Computed values

Ac₃GeSe₂(001) slab (Immm, no. 71) by r2SCAN meta-GGA => work function 2.17 eV
ordered Co₃Ge₀.₅Si₀.₅(112) slab (P4/mmm, no. 123) by r2SCAN meta-GGA => work function 4.89 eV
ScTiTaOs₄Al(113) slab (P4/mmm, no. 123) by r2SCAN meta-GGA => work function 4.33 eV
V3O (C2/m), (010) surface by r2SCAN meta-GGA => work function 4.19 eV